ZrMo3Te6I2 (P63/mmc) by the single-layer tool (HSE06, on r2SCAN+rVV10's structure) => isolated monolayer bandgap (HSE06) 1.01 eV